Simulation summary

1. Ba3 O9 Sc1 Sn2 (space group P-3m1): PBEsol calculated E_g 0.00 eV
2. ordered Ba0.25Sr0.5Ca0.25MgCoGa2 (space group I4/mmm): vdW-DF3-opt1 density of states N(E) averaged over approximately E_F ± 0.4 eV 0.564 states/eV per atom